formula; case; theory; ⟨d(Al–O)⟩ over 4 O neighbors of the defect Al [angstrom]
ZnO (zinc monoxide); (Al_{Zn}–Ag_{Zn}) defect complex, charge state +1, C1 symmetry; PBEsol at r2SCAN's lattice; 1.797